Computed values

Calculations on MgCdSeTe (R3m) with PET-MAD-S 1.6 (machine-learned potential) yield a minimum optical phonon frequency ω_min at the Γ point (imaginary modes negative) of 44.12 cm^-1. With mBEEF, we obtain for monoclinic Cs2SrSnGeS4 (No. 8) a harmonic mean of the directional hole effective masses of 0.683 mₑ. With PBEsol+SOC, we obtain for tetragonal ErIrSi3 (No. 107) (under uniaxial strain of -1.6% in the [001] direction) a net magnetization of 0.48 μB per atom. With MACE-MPA-0+D3(BJ) (machine-learned potential), we obtain for rhombohedral ordered Hf0.75Zr0.25O2 (No. 166) a minimum optical phonon frequency ω_min at the Γ point (imaginary modes negative) of 78.03 cm^-1.